First-principles data

At the DFT-r2SCAN level, KNiCoS₂ (I-4m2, No. 119) (remark: the magnetic order is undecided) shows a maximum local moment m_max of 2.21 Bohr magnetons, a μ_0M of 0.00 T, a spin polarization ratio at the Fermi energy (absolute value) of 0.0 % and a lowest energy among non-FM spin configurations, referenced to FM of -3 meV per magnetic atom.
At the r2SCAN+U level, MnFe₂TcO₆ (Pc, No. 7) shows a maximum local moment m_max of 4.09 Bohr magnetons, a μ_0M of 0.00 T and a lowest energy among non-FM spin configurations, referenced to FM of -185 meV per magnetic atom.
According to DFT-PBEsol, Sc₅ZnSb₃ (P6₃/mcm, No. 193) (remark: the magnetic order is undecided) has a maximum local moment m_max of 0.17 Bohr magnetons, a μ_0M of 0.04 T, a spin polarization ratio at the Fermi energy (absolute value) of 3 % and a lowest energy among non-FM spin configurations, referenced to FM of 1 meV per magnetic atom.
At the r2SCAN+U level, K₆Mn₇Sb₃O₁₈ (P-1, No. 2) shows a maximum local moment m_max of 4.24 Bohr magnetons, a μ_0M of 0.00 T and a lowest energy among non-FM spin configurations, referenced to FM of -19 meV per magnetic atom.
According to DFT-r2SCAN, Mn₃VPN₅ (P2₁, No. 4) has a maximum local moment m_max of 3.76 Bohr magnetons, a μ_0M of 0.00 T and a lowest energy among non-FM spin configurations, referenced to FM of -216 meV per magnetic atom.
According to r2SCAN+U, MnAs₂O₆ (C2/c, No. 15) has a maximum local moment m_max of 4.21 Bohr magnetons, a μ_0M of 0.00 T and a lowest energy among non-FM spin configurations, referenced to FM of -6.3 meV per magnetic atom.
At the PBE+U level, KCoO₂ (I-42d, No. 122) shows a maximum local moment m_max of 2.61 Bohr magnetons, a μ_0M of 0.00 T and a lowest energy among non-FM spin configurations, referenced to FM of -305 meV per magnetic atom.
At the DFT-r2SCAN level, Mn₆BeB₂H (Fmmm, No. 69) shows a maximum local moment m_max of 2.77 Bohr magnetons, a μ_0M of 0.00 T and a spin polarization ratio at the Fermi energy (absolute value) of 0.0 %.